Task: estimate the transition-state theory on optB88-vdW//r2SCAN+rVV10 result for the reaction O-H* + HfCl4 → O-HfCl3* + HCl at a full inhibitor layer of butyl(dimethylamino)dimethylsilane (bound by SiMe2(nBu)(NMe2) + H* → SiC6H15* + C2H7N; 2.1 per nm²) on amorphous SiO2 with 4.1 OH/nm² (1.45 nm² cell, gas at 10 Pa) (remark: not checked against measurements; an unconfirmed saddle; one patch of a glass that a learned potential made; the separated products may be too high; the slab has a lower form; with estimated vibrations).
Answer: log10 of the net turnover frequency in s⁻¹ at 150 °C, neglecting competing reactions 0.8, log10 of the net turnover frequency in s⁻¹ at 250 °C, neglecting competing reactions 0.6 and log10 of the net turnover frequency in s⁻¹ at 350 °C, neglecting competing reactions 0.4